DFT results

formula	space group	system	theory	remark	result	experiment
Ir2CaSiGe	I4mm	-	vdW-DF-cx	-	DOS within ~0.4 eV of EF 0.296 states/eV per atom	-
RhSrO6At	P312	Sr_i^{0} defect, 27-atom cell	r²SCAN	-	maximum change in position of a host atom 0.402 Å	-
Sc2HfGe2	P4/mbm	(100) surface, 3.6 Å film	r²SCAN	-	mean nearest-neighbour (NN) spacing 2.709 Å; film thickness (nucleus to nucleus) 2.411 Å; min. internuclear distance 2.543 Å	-
Rh3W	P6_3/mmc	Ca_W defect, 1 in 6	OFR2	-	DOS within ~0.4 eV of EF 0.701 states/eV per atom	-
PbSn2S2Se	Cmc21	(100) surface, 11.3 Å film	HISS	-	ionization potential 4.9 eV	-
Al12Cr	-	(001)-oriented slab, about 8 Å thick, with Zn for the outermost Al	r²SCAN	-	total magnetic moment per atom 0.2 μB per atom	-
Au3RbSi	R3	Pb_Si defect, 1 in 7	r²SCAN+rVV10	-	substitutional energy 0.8 eV	-
InZn2Au2	I4/mmm	-	PBEsol	without LO-TO splitting	highest optical phonon frequency at Γ 193 cm⁻¹	-
LiRbSe	P4/nmm	(100)-oriented surface, 16.0 Å film	PBEsol	-	surface energy σ 0.4 J/m2	-
L12-ordered PtFe3	-	Pb_Fe defect, 1 in 24	HSE06	doubtful: it includes the strain energy of another functional's geometry	substitutional energy 0.1 eV	-
AuAsTe4	C2/m	(010)-oriented surface, 4.2 Å film	BLYP	doubtful: it includes the strain energy of another functional's geometry	surface energy σ 0.1 J/m2	-
ordered Cd0.875Hg0.125S0.875Se0.125	R3m	Se_S^{0} defect (site 3 of 7), 48-atom cell, from the pure elements	MACE-MPA-0 (machine-learned potential)	-	energy of formation 0.0 eV	-
ordered AlP0.25As0.5Sb0.25	I-42m	Ga_Al defect, 1 in 16	r²SCAN	-	lattice parameter a 5.758 Å; c lattice constant 11.45 Å; mean dopant-site bond length (CN = 4) 2.491 Å; relative variation of the volume per atom -0.061 %	-
Sn2Ru2LaCa	P4mm	Bi_Sn defect (site 2 of 2), 1 in 8	HSE06	-	DOS within ~0.4 eV of EF 0.421 states/eV per atom	-
InNi2La	P6_3/mmc	(11-20)-oriented surface, 11.0 Å film	PBEsol	-	surface energy σ 1.3 J/m2	-
ScIn4N5	-	(100) film, about 7 Å thick ({310} on the underlying cubic axes), with Ga for the outermost In	r²SCAN	-	calculated Eg^dir 0.826 eV	-
Ti5Ge3	P6_3/mcm	Pt_Ge defect, 1 in 12	HSE06	-	substitutional energy 0.3 eV	-
ReNaO4	I4_1/a	-	SevenNet-l3i5 (machine-learned potential)	-	V/N 15 Å³/atom	-
antifluorite Mg2Ge	Fm-3m	-	HLE17	-	calculated largest Eg near the Fermi energy 0.747 eV; calculated ε(lowest unoccupied) − ε(highest occupied) 0.747 eV	band gap = 0.54 eV (antifluorite, 298 K, indirect)
P2S5	C2/c	Si_P defect, 1 in 8	r²SCAN+D3(BJ)-ATM	-	total magnetic moment per cell 1 μB; highest spin magnetic moment among all atomic sites 0.340 μB	-
AlPt5	Cmmm	-	r²SCAN	-	lattice parameter a 3.896 Å; lattice parameter b 11.72 Å; c lattice constant 3.925 Å; ρ 18.58 g/cm³; mean nearest-neighbour (NN) spacing 2.711 Å; min. internuclear distance 2.688 Å	-
WSrBa2O6	C2/m	-	PBEsol	-	V/N 16 Å³/atom	-
AlIn2P3	Cmc2_1	-	r²SCAN	-	V/N 24 Å³/atom	-
Al3TaTi2	Cmmm	-	PBEsol	-	lowest q = 0 optical phonon frequency ν_opt (minus sign if imaginary) 190.3 cm⁻¹	-
LaY4Se5	R-3m	(11-20) surface, 6.1 Å film	HSEsol	-	calculated electronic band gap 0.0 eV	-
CuSrBaGe	R3m	(11-20)-oriented surface, 4.3 Å film	optB88-vdW	-	calculated electronic band gap 0.0 eV	-
Y2Pd6B	R-3m	-	optB88-vdW	-	DOS within ~0.2 eV of EF 0.413 states/eV per atom	-
AgZrHf2N	P4/mmm	B_i^{0} defect, 30-atom cell	HSE12s	-	DOS within ~0.4 eV of EF 0.354 states/eV per atom	-
Al4Co	I4/mmm	Si_Al defect (12-fold site), 1 in 36	PBEsol	-	DOS within ~0.4 eV of EF 0.452 states/eV per atom	-
ScZrRuCo	F-43m	(110) surface, 6.7 Å film	r²SCAN	-	calculated electronic band gap 0.0 eV	-
SnPt2Y	P6_3/mmc	-	r²SCAN	-	formation energy -1.1 eV per atom	-
SbSeCl	R-3m	Pb substituting for Sb, 1 in 8	HSE06+D3(BJ)	doubtful: a missing or small moment may come from starting with too little spin, or none	calculated largest Eg near the Fermi energy 0.947 eV; calculated ε(lowest unoccupied) − ε(highest occupied) 0.000 eV	-